DFT results

According to RPBE on r²SCAN geometries, solute Ge atoms in trigonal vanadium nitride V2N in P-31m (element-rich limits at μi = μi(pure element) or where a vacancy formation energy reaches zero, other compounds neglected) (remark: the same calculation in r2SCAN missed its lab check; this route is in doubt) has an equilibrium Ea for V-vacancy-assisted diffusion from the ground-state site, V-rich of 4.82 eV and an equilibrium Ea for V-vacancy-assisted diffusion from the ground-state site, N-rich of 3.35 eV.